First-principles data

Task: estimate the r2SCAN meta-GGA result for NaLiCuOF2 (Amm2) (remark: the magnetic order is undecided).
Answer: total magnetic moment per atom 0.01 μB per atom

Task: estimate the r2SCAN+rVV10 result for MoBiO4 (Cmc21).
Answer: total magnetic moment per atom 0.00 μB per atom

Q: What does r2SCAN+rVV10 give for MoInAuS4 (P1)?
A: The total magnetic moment per atom is 0.00 μB per atom.

Task: estimate the r2SCAN meta-GGA result for MoSr2OS3 (P4/mmm) (remark: the magnetic order is undecided).
Answer: total magnetic moment per atom 0.01 μB per atom

Task: estimate the r2SCAN+U result for V4PdO9 (P4/n).
Answer: total magnetic moment per atom 0.00 μB per atom

Q: What does r2SCAN meta-GGA give for MnCo2As (Cmcm)?
A: The total magnetic moment per atom is 0.00 μB per atom.

Q: What does r2SCAN+rVV10 give for V2O5 (vanadia) (C2/m)?
A: The total magnetic moment per atom is 0.00 μB per atom.

Q: What does r2SCAN+rVV10 give for Bi3InMnSc (P63mc)?
A: The total magnetic moment per atom is 0.67 μB per atom.